Simulation summary

Q: What does transition-state theory on ωB97M-V//r2SCAN+rVV10 give for the reaction O-H* + Ti(NMe2)4 → O-Ti(NMe2)3* + HNMe2 (Ti(NMe2)4 = tetrakis(dimethylamido)titanium) at a full inhibitor layer of bis(dimethylamino)dimethylsilane (bound by SiMe2(NMe2)2 + H* → SiC4H12N* + C2H7N; 2.1 per nm²) on amorphous SiO2 with 4.1 OH/nm² (surface cell area 1.45 nm², p = 10 Pa) (remark: not checked against measurements; an unconfirmed saddle; one patch of a glass that a learned potential made; the slab has a lower form; with estimated vibrations)?
A: The log10 of the site-normalised net rate (s⁻¹) at 150 °C, parallel reactions not considered is -0.3, the log10 of the site-normalised net rate (s⁻¹) at 250 °C, parallel reactions not considered is -1.0 and the log10 of the site-normalised net rate (s⁻¹) at 350 °C, parallel reactions not considered is -1.4.

Q: What does transition-state theory on rev-vdW-DF2//r2SCAN+rVV10 give for the reaction HfCl4 → HfCl3* + Cl* at a full inhibitor layer of iodoethane (bound by EtI → C2H5* + I*; 1.7 per nm²), less one molecule per cell, on amorphous HfO2 with 6.7 OH/nm² (surface cell area 1.19 nm², p = 10 Pa) (remark: not checked against measurements; one patch of a glass that a learned potential made; the product can fall back, so it assumes a further step that takes 1 s; with estimated vibrations)?
A: The log10 of the site-normalised net rate (s⁻¹) at 150 °C, parallel reactions not considered is -13.0, the log10 of the site-normalised net rate (s⁻¹) at 250 °C, parallel reactions not considered is -10.4 and the log10 of the site-normalised net rate (s⁻¹) at 350 °C, parallel reactions not considered is -8.6.

Task: estimate the transition-state theory on rev-vdW-DF2//r2SCAN+rVV10 result for the reaction MoO2Cl2 → MoO2Cl* + Cl* at a full inhibitor layer of pyridine (bound by pyridine → pyridine*; 2.5 per nm²) on clean ruthenium (0001) surface (surface cell area 1.57 nm², p = 10 Pa) (remark: not checked against measurements; a lower path may exist; from a constrained structure, not a true saddle; the inhibitors move aside, over an unknown barrier; the top may be a constrained point on the way into the layer; with estimated vibrations).
Answer: log10 of the site-normalised net rate (s⁻¹) at 250 °C, parallel reactions not considered -0.7, log10 of the site-normalised net rate (s⁻¹) at 400 °C, parallel reactions not considered 2.0 and log10 of the site-normalised net rate (s⁻¹) at 550 °C, parallel reactions not considered 1.5

Task: estimate the transition-state theory on optB88-vdW//r2SCAN+rVV10 result for the reaction Si2Cl6 → Si2Cl5* + Cl* at a full inhibitor layer of butanethiol (bound by BuSH → C4H9S* + ½ H2; 6.1 per nm²) on clean copper (111) surface (surface cell area 1.48 nm², p = 10 Pa) (remark: not checked against measurements; a surface atom is drawn up, over an unknown barrier; from a constrained structure, not a true saddle; its electronic state is in doubt; the final products' energy is unknown; with estimated vibrations).
Answer: log10 of the site-normalised net rate (s⁻¹) at 250 °C, parallel reactions not considered -41.3, log10 of the site-normalised net rate (s⁻¹) at 400 °C, parallel reactions not considered -32.1 and log10 of the site-normalised net rate (s⁻¹) at 550 °C, parallel reactions not considered -26.2

Task: estimate the transition-state theory on rev-vdW-DF2//r2SCAN+rVV10 result for the reaction Ru(tmm)(CO)3 → Ru(tmm)(CO)2* + CO (Ru(tmm)(CO)3 = tricarbonyl(trimethylenemethane)ruthenium) at a full inhibitor layer of ethanol (bound by EtOH + OH* → C2H5O* + H2O; 4.7 per nm²) on amorphous Ta2O5 with 4.7 OH/nm² (surface cell area 1.27 nm², p = 10 Pa) (remark: not checked against measurements; a surface atom is drawn up, over an unknown barrier; from a constrained structure, not a true saddle; one patch of a glass that a learned potential made; the final products' energy is unknown; the slab has a lower form; with estimated vibrations).
Answer: log10 of the site-normalised net rate (s⁻¹) at 150 °C, parallel reactions not considered -39.7, log10 of the site-normalised net rate (s⁻¹) at 250 °C, parallel reactions not considered -32.3 and log10 of the site-normalised net rate (s⁻¹) at 350 °C, parallel reactions not considered -27.2

Task: estimate the transition-state theory on optB88-vdW//r2SCAN+rVV10 result for the reaction Si-H* + MoCp2H2 → Si-MoH(C5H5)2* + H2 (MoCp2H2 = bis(cyclopentadienyl)dihydridomolybdenum) on H-terminated Si(100)-(2×1), one H per surface dimer atom (surface cell area 1.18 nm², p = 10 Pa) (remark: r2SCAN+rVV10 missed its lab check on sticking probabilities; with estimated vibrations).
Answer: log10 of the site-normalised net rate (s⁻¹) at 150 °C, parallel reactions not considered -14.1, log10 of the site-normalised net rate (s⁻¹) at 250 °C, parallel reactions not considered -11.5, log10 of the site-normalised net rate (s⁻¹) at 350 °C, parallel reactions not considered -9.8 and log10 of the site-normalised net rate (s⁻¹) at 450 °C, parallel reactions not considered -8.5

Q: What does transition-state theory on optB88-vdW//r2SCAN+rVV10 give for the reaction [C4H6O2]H* + RuO4 → [C4H6O2]ORuO2(OH)* at a full inhibitor layer of butanoic acid (bound by nPrCOOH + NH2* → C4H7O2* + NH3; 4.3 per nm²), less one molecule per cell, on NH2/NH-terminated amorphous Si3N4 (4.3 NH2/nm², 4.3 NH/nm²) (surface cell area 1.16 nm², p = 10 Pa) (remark: not checked against measurements; its edge-sharing tetrahedra may be unusually reactive; one patch of a glass that a learned potential made; the slab has a lower form; with estimated vibrations)?
A: The log10 of the site-normalised net rate (s⁻¹) at 150 °C, parallel reactions not considered is -5.4, the log10 of the site-normalised net rate (s⁻¹) at 250 °C, parallel reactions not considered is -4.3 and the log10 of the site-normalised net rate (s⁻¹) at 350 °C, parallel reactions not considered is -5.1.

Task: estimate the transition-state theory on r2SCAN+rVV10 result for the reaction HfCp2Cl2 → Hf(C5H5)2Cl* + Cl* (HfCp2Cl2 = dichlorobis(cyclopentadienyl)hafnium) at a full inhibitor layer of acetic acid (bound by AcOH → C2H3O2* + ½ H2; 7.4 per nm²) on clean tungsten (110) surface (surface cell area 1.48 nm², p = 10 Pa) (remark: not checked against measurements; from a constrained structure, not a true saddle; the final products' energy is unknown; with estimated vibrations).
Answer: log10 of the site-normalised net rate (s⁻¹) at 150 °C, parallel reactions not considered -73.7, log10 of the site-normalised net rate (s⁻¹) at 250 °C, parallel reactions not considered -60.0 and log10 of the site-normalised net rate (s⁻¹) at 350 °C, parallel reactions not considered -50.6

Task: estimate the transition-state theory on r2SCAN+rVV10 result for the reaction O-H* + MoO2Cl2 → O-MoO2Cl* + HCl at a full inhibitor layer of aniline (bound by aniline + OH* → C6H6N* + H2O; 2.7 per nm²) on amorphous TiO2 with 4.1 OH per nm² (1.46 nm² cell, gas at 10 Pa) (remark: not checked against measurements; one patch of a glass that a learned potential made; with estimated vibrations).
Answer: log10 of the site-normalised net rate (s⁻¹) at 250 °C, parallel reactions not considered 4.2, log10 of the site-normalised net rate (s⁻¹) at 400 °C, parallel reactions not considered 4.2 and log10 of the site-normalised net rate (s⁻¹) at 550 °C, parallel reactions not considered 4.1

Task: estimate the transition-state theory on rev-vdW-DF2//r2SCAN+rVV10 result for the reaction Si-H* + Hf(NMe2)4 → Si-NMe2* + HfH(NMe2)3 (Hf(NMe2)4 = tetrakis(dimethylamido)hafnium) on (0001)-oriented 4H-SiC whose topmost Si atoms each carry one chemisorbed H (surface cell area 0.98 nm², p = 10 Pa) (remark: this method missed its lab check on sticking probabilities; on the hexagonally stacked one of this polytype's two terraces; with estimated vibrations).
Answer: log10 of the site-normalised net rate (s⁻¹) at 150 °C, parallel reactions not considered -24.0, log10 of the site-normalised net rate (s⁻¹) at 250 °C, parallel reactions not considered -20.4, log10 of the site-normalised net rate (s⁻¹) at 350 °C, parallel reactions not considered -18.0 and log10 of the site-normalised net rate (s⁻¹) at 450 °C, parallel reactions not considered -16.2

Task: estimate the transition-state theory on HSE06-D3(BJ)//r2SCAN+rVV10 result for the reaction C8H17S* → C8H16 + SH* at a full inhibitor layer of 1-octanethiol (bound by OctSH + OH* → C8H17S* + H2O; 4.5 per nm²) on amorphous Al2O3 with 7.2 OH/nm² (simulation cell cross-section 1.11 nm²) (remark: r2SCAN+rVV10 missed its lab check on layers' densities and losses; one patch of a glass that a learned potential made; the loss may only thin the layer; the slab has a lower form; with estimated vibrations).
Answer: log10 of the site-normalised net rate (s⁻¹) at 150 °C, parallel reactions not considered -13.4, log10 of the site-normalised net rate (s⁻¹) at 250 °C, parallel reactions not considered -8.2, log10 of the site-normalised net rate (s⁻¹) at 350 °C, parallel reactions not considered -4.7 and log10 of the site-normalised net rate (s⁻¹) at 450 °C, parallel reactions not considered -2.1

Q: What does transition-state theory on rev-vdW-DF2//r2SCAN+rVV10 give for the reaction N-H* + Ru(EtCp)(NC4H4) → N-Ru(NC4H4)* + EtCpH (Ru(EtCp)(NC4H4) = (ethylcyclopentadienyl)(pyrrolyl)ruthenium) on AlN(0001), with NH2 on three in four of the top Al atoms and NH3 on the rest (1.00 nm² cell, gas at 10 Pa) (remark: this method missed its lab check on sticking probabilities; a higher saddle may lie on the way; a lower path may exist; a structure isn't fully relaxed; crowded by its periodic images; the polar slab has an unscreened field; with estimated vibrations)?
A: The log10 of the site-normalised net rate (s⁻¹) at 150 °C, parallel reactions not considered is -22.5, the log10 of the site-normalised net rate (s⁻¹) at 250 °C, parallel reactions not considered is -18.2, the log10 of the site-normalised net rate (s⁻¹) at 350 °C, parallel reactions not considered is -15.3 and the log10 of the site-normalised net rate (s⁻¹) at 450 °C, parallel reactions not considered is -13.4.

Task: estimate the transition-state theory on optB88-vdW//r2SCAN+rVV10 result for the reaction TaCl5 → TaCl2* + Cl* + Cl* + Cl* (in which further bonds part too) on bare Mo(110) (1.12 nm² cell, gas at 10 Pa) (remark: r2SCAN+rVV10 missed its lab check on sticking probabilities; a higher saddle may lie on the way; an upper limit; no saddle was found; other bonds change too).
Answer: log10 of the site-normalised net rate (s⁻¹) at 150 °C, parallel reactions not considered 4.1, log10 of the site-normalised net rate (s⁻¹) at 250 °C, parallel reactions not considered 4.1, log10 of the site-normalised net rate (s⁻¹) at 350 °C, parallel reactions not considered 4.0 and log10 of the site-normalised net rate (s⁻¹) at 450 °C, parallel reactions not considered 4.0

Q: What does transition-state theory on r2SCAN+rVV10 give for the reaction [C4H9S]* + MoCp2H2 → H* + [C4H9S]MoH(C5H5)2 (MoCp2H2 = bis(cyclopentadienyl)dihydridomolybdenum) at a full inhibitor layer of butanethiol (bound by BuSH → C4H9S* + ½ H2; 5.6 per nm²), less one molecule per cell, on bare TiN(100) surface (surface cell area 1.78 nm², p = 10 Pa) (remark: not checked against measurements; a higher saddle may lie on the way; from a constrained structure, not a true saddle; other bonds change too; the reference layer relaxed to a lower form; with estimated vibrations)?
A: The log10 of the site-normalised net rate (s⁻¹) at 150 °C, parallel reactions not considered is -27.6, the log10 of the site-normalised net rate (s⁻¹) at 250 °C, parallel reactions not considered is -22.5 and the log10 of the site-normalised net rate (s⁻¹) at 350 °C, parallel reactions not considered is -19.0.

Q: What does transition-state theory on r2SCAN+rVV10 give for the reaction O-H* + HfCpCl3 → O-Hf(C5H5)Cl2* + HCl (HfCpCl3 = trichloro(cyclopentadienyl)hafnium) on model native oxide of Cu: Cu2O(100), bridging OH coverage 5.6 per nm² (surface cell area 1.43 nm², p = 10 Pa) (remark: this method missed its lab check on sticking probabilities; includes a rearrangement of the surface)?
A: The log10 of the site-normalised net rate (s⁻¹) at 150 °C, parallel reactions not considered is 4.1, the log10 of the site-normalised net rate (s⁻¹) at 250 °C, parallel reactions not considered is 4.1, the log10 of the site-normalised net rate (s⁻¹) at 350 °C, parallel reactions not considered is 3.8 and the log10 of the site-normalised net rate (s⁻¹) at 450 °C, parallel reactions not considered is 3.3.

Task: estimate the transition-state theory on r2SCAN+rVV10 result for the reaction H2 → H* + H* on clean cobalt (0001) surface (surface cell area 0.84 nm², p = 10 Pa) (remark: this method missed its lab check on barriers; assumes that the H is carried off).
Answer: log10 of the site-normalised net rate (s⁻¹) at 150 °C, parallel reactions not considered 5.3, log10 of the site-normalised net rate (s⁻¹) at 250 °C, parallel reactions not considered 5.2, log10 of the site-normalised net rate (s⁻¹) at 350 °C, parallel reactions not considered 5.2 and log10 of the site-normalised net rate (s⁻¹) at 450 °C, parallel reactions not considered 5.1

Q: What does transition-state theory on r2SCAN+rVV10 give for the reaction O-H* + HfCl4 → O-HfCl3* + HCl at a full inhibitor layer of bis(dimethylamino)dimethylsilane (bound by SiMe2(NMe2)2 + 2 H* → SiC4H13N* + C2H7N; 2.0 per nm²), less one molecule per cell, on amorphous WO3 slab with a surface OH density of 4.1 per nm², modeling the native oxide on tungsten (surface cell area 1.46 nm², p = 10 Pa) (remark: not checked against measurements; an unconfirmed saddle; one patch of a glass that a learned potential made; with estimated vibrations)?
A: The log10 of the site-normalised net rate (s⁻¹) at 150 °C, parallel reactions not considered is 4.1, the log10 of the site-normalised net rate (s⁻¹) at 250 °C, parallel reactions not considered is 4.1 and the log10 of the site-normalised net rate (s⁻¹) at 350 °C, parallel reactions not considered is 4.1.

Task: estimate the transition-state theory on optB88-vdW//r2SCAN+rVV10 result for the reaction Hf(NMe2)4 → Hf(NMe2)3* + NMe2* (Hf(NMe2)4 = tetrakis(dimethylamido)hafnium) at a full inhibitor layer of butanal (bound by butanal → C4H7O* + H*; 3.8 per nm²), less one molecule per cell, on bare C54-TiSi2(001) (1.57 nm² cell, gas at 10 Pa) (remark: not checked against measurements; from a constrained structure, not a true saddle; the inhibitors move aside, over an unknown barrier; the product can fall back, so it assumes a further step that takes 1 s; the slab has a lower form; with estimated vibrations).
Answer: log10 of the site-normalised net rate (s⁻¹) at 150 °C, parallel reactions not considered -23.3, log10 of the site-normalised net rate (s⁻¹) at 250 °C, parallel reactions not considered -21.9 and log10 of the site-normalised net rate (s⁻¹) at 350 °C, parallel reactions not considered -21.4